Simulation summary

Formula	Symmetry	System	Theory	Calculated smallest direct gap [eV]
Li2AgBr3	C2/m	-	HSE06@PBE	4.137
monoclinic ZrGe$_{2}$Si$_{3}$N$_{8}$	C2	-	DFT-LDA	1.862
tetragonal indium aluminum antimonide InAlSb$_{2}$	I-42d	+3% (001) biaxial strain	PBE+D4	0.195
orthorhombic TiSiO$_{4}$	Cmmm	-1.6% (010) biaxial strain	HSE06 hybrid DFT	2.591